Simulation summary

According to PET-OMat-S (machine-learned potential), ScTaZr$_{6}$ (space group P$\bar{6}$m2) has an E$_{f}$ of 0.1 eV per atom.
At the DFT-r2SCAN level, MgHg$_{2}$SeTe$_{2}$ (space group Immm) shows a V/N of 27 Å^3/atom.